crystal  space group  case  functional  calculated band gap [eV]  experiment
NbW<sub>2</sub>S<sub>3</sub>Se<sub>3</sub>  Cm  -  r2SCAN+D3(BJ)-ATM  0.00  -
rock-salt InN (0 0 1) surface  Fm-3m  film thickness 14.1 Å  PW91  0.00  bulk InN (wurtzite, P63mc): band gap = 0.69 eV (0 K)
2H-CuInO2  P63/mmc  (11-20) surface, 8.4 Å film  GGA-PBE  0.20  -
In<sub>3</sub>Se<sub>2</sub>S  Cm  -  HSE06@PBE  1.19  -
Be<sub>2</sub>Cd<sub>2</sub>Se<sub>3</sub>Te  Pmm2  -  PBE+U  0.81  -
BAlAsSb  R3m  -  RPBE  0.72  -
diamond cubic Si  Fd-3m  -  LAK  1.16  band gap = 1.1 eV (crystalline)
CdZnSeTe (11-20) surface  R3m  film thickness 4.3 Å  HSE  2.97  -
orthorhombic LaTaO<sub>4</sub> (0 1 0) surface  -  film thickness 7.5 Å  GGA-PBE  3.26  -
Nb2O5  Pbam  -  HSE06@PBE  4.50  Nb2O5 (amorphous): band gap = 3.4 eV
Pt<sub>4</sub>Pd (1 0 0) surface  C2/m  film thickness 12.0 Å  GGA-PBEsol  0.00  -
Li9Al4  P-1  -  GGA-PBE  0.00  -